First-principles data

crystal  space group  theory  result
rhombohedral Li2IrBr6  R-3  r2SCAN+D3(BJ)  density 5.259 g/cc; mean nearest-neighbour distance 2.523 Å; lattice parameter a 6.495 Å; lattice constant c 17.78 Å; mean bond length at the Br site for 3-fold coordination 2.601 Å
rhombohedral AgBC4PN3  R3m  DFT-HSE06  density 1.908 g/cc; mean nearest-neighbour distance 1.380 Å; lattice parameter a 8.162 Å; lattice constant c 10.85 Å; ⟨dNN⟩ for N 1.151 Å; ⟨dNN⟩ for P 1.531 Å